Calculated properties

Rb$_4$Ag$_2$BiSb (Amm2, orthorhombic)
functional: r2SCAN with spin–orbit coupling
E$_g$ (r2SCAN+SOC): 1.24 eV

PrCu3Ru4O12 (Im-3)
functional: r2SCAN+U
remark: 4f levels left out
theoretical energy gap E$_g$ in the insulating spin channel: 0.81 eV

FePt$_3$Al (C2/c, monoclinic)
functional: r2SCAN
m(Fe): 3.37 μ_B

Y$_3$RuIr$_2$ (P$\bar{3}$m1, trigonal)
functional: r2SCAN
imaginary dielectric function ε$_2$ (interband only) at 3 eV: 8.0
imaginary dielectric function ε$_2$ (interband only) at 5 eV: 12